Calculated properties

## HeSiO2 (space group Ima2)
PBE0 results
calculated band gap: 9.56 eV

## ScUO4 (space group R-3m, rhombohedral)
hybrid DFT (HSE06) results
calculated band gap: 2.57 eV